PBEsol predicts that a (100)-oriented Au6In2Sn surface (C2/m, No. 12) (4.3 Å slab) has a mean nearest-neighbour distance of 2.782 Å, a geometric slab thickness excluding atomic radii of 3.811 Å and a shortest interatomic distance of 2.751 Å.
vdW-DF-cx gives NbRu5NiAl5 (I-4m2, No. 119) a DOS within ~0.4 eV of EF of 0.475 states/eV per atom.
r²SCAN predicts that Ba2Zn4InGe3 (P-4m2, No. 115) has a cell parameter a of 4.528 Å and a lattice parameter c of 10.94 Å.
PBEsol gives Sb substituting for As (site 3 of 7) in In4GaAl2As7 (Cm, No. 8) (sublattice concentration 1/21) a substitutional energy of 0.49 eV.
HISS gives a (100)-oriented YAu2Ga2 surface (P4/nmm, No. 129) (10.6 Å slab) a workfunction of 4.54 eV.
HSE06 gives a (110)-oriented double perovskite Ba2YMoO6 surface (5.9 Å slab) a calculated bandgap energy of 0.00 eV.
PBEsol gives a neutral Zn monovacancy (site 1 of 3) in Hg2Zn3S3Se2 (R3m, No. 160) (supercell size: 40 atoms) a calculated largest energy gap near the Fermi level of 0.242 eV and a calculated ε(lowest unoccupied) − ε(highest occupied) of 0.000 eV.
PBEsol gives Na substituting for Ga (site 1 of 2) in ε-GaSe (sublattice concentration 1/16) (remark: doubtful: it includes the strain energy of another functional's geometry) a substitutional energy of 0.91 eV.
HSE06 predicts that a neutral Cu-on-Au antisite (11-fold site) in Au4AgCu2 (Pbam, No. 55) (28-atom host supercell, chemical potentials taken from the elemental phases) (remark: doubtful: it includes the strain energy of another functional's geometry) has an E_form of 0.19 eV.
PBEsol predicts that a (101)-oriented Ru2ZnO6 surface (P4_2/mnm, No. 136) (8.1 Å slab) has a workfunction of 6.27 eV.
HSE06 predicts that a neutral Zn monovacancy in BeZnSe2 (P-4m2, No. 115) (supercell size: 32 atoms) (remark: doubtful: a hybrid seldom loses a moment, so this one has probably kept a false state from its start) has a calculated largest energy gap near the Fermi level of 3.236 eV, a calculated ε(lowest unoccupied) − ε(highest occupied) of 0.000 eV, a net spin magnetic moment per cell of 0.000 Bohr magnetons and a largest atomic spin magnetic moment of 0.000 Bohr magnetons.
r²SCAN+rVV10 gives a (10-10)-oriented RhB surface (P6_3/mmc, No. 194) (5.8 Å slab) (remark: doubtful: it includes the strain energy of another functional's geometry) a surface energy per unit area of 2.88 J m-2.
MGGAC gives MgYNi2Si2 (P-3m1) a calculated bandgap energy of 0.00 eV.
HSE06 gives a neutral Zr vacancy (3-fold site) in Zr3InN2 (P63/mmc) (36-atom cell) a DOS within ~0.4 eV of EF of 0.323 states/eV per atom.
r²SCAN predicts that Cd substituting for Bi in Pd9Al2Bi (P4/mmm) (1 in 4) (remark: doubtful: the result may have an error that comes from the set-up or the analysis) has an average of the 12 shortest interatomic distances from the doping site of 2.843 Å.
HISS+SOC predicts that the (100) surface of Tl2HgSnTe4 (I-42m) (16.8 Å film) (remark: doubtful: it includes the strain energy of another functional's geometry) has a surface energy per unit area of 0.14 J m-2.
PBEsol predicts that Co substituting for Ni in FePt2Ni (P4/mmm, No. 123) (sublattice concentration 1/8) has a cell parameter a of 3.807 Å, a lattice parameter c of 3.642 Å, an average of the 12 shortest interatomic distances from the doping site of 2.649 Å and a change in cell volume per atom of 0.003 %.
r²SCAN gives Ta substituting for Nb (site 1 of 2) in Ti3Nb2W2N7 (P3m1, No. 156) (Ta doping level: 16.7%) a cell parameter a of 2.889 Å, a lattice parameter c of 19.65 Å, an average of the 6 shortest interatomic distances from the doping site of 2.208 Å and a change in cell volume per atom of -0.025 %.
PBEsol gives TiNbIr2Co2 (Amm2, No. 38) a DOS within ~0.4 eV of EF of 0.717 states/eV per atom and a formation energy referenced to the P63/mmc phases of NbIrCo and TiIrCo of -4.729 meV/atom.
SCAN predicts that a neutral Pb monovacancy (site 3 of 3) in Pb6SnS7 (Immm, No. 71) (28-atom host supercell, chemical potentials taken from the elemental phases) (remark: doubtful: it includes the strain energy of another functional's geometry) has an E_form of 1.76 eV.
HSE12s predicts that Ta2Mo3 (R-3m, No. 166) has a calculated bandgap energy of 0.00 eV.
GW (G0W0@PBE) predicts that Cd3ZnS3Te (P1, No. 1) has a calculated largest energy gap near the Fermi level of 1.214 eV and a calculated ε(lowest unoccupied) − ε(highest occupied) of 1.214 eV.
HSE06 predicts that a (100)-oriented Na2TlPS4 surface (I-42m, No. 121) (10.6 Å slab) has a calculated minimum vertical band gap of 3.319 eV.
TASK predicts that a neutral Na vacancy in NaSr3TaO6 (R-3c) (44-atom cell) has a net spin magnetic moment per cell of 0.999 Bohr magnetons and a largest atomic spin magnetic moment of 0.128 Bohr magnetons.